{"formula": "tetragonal ZrTi3Au4In8", "sg": "I4/mmm, tetragonal", "xc": "DFT (PBEsol)", "energy of formation [eV/atom]": -0.31}
{"formula": "BaAu3TlIn2", "sg": "Pm", "xc": "r2SCAN meta-GGA", "energy of formation [eV/atom]": -0.51}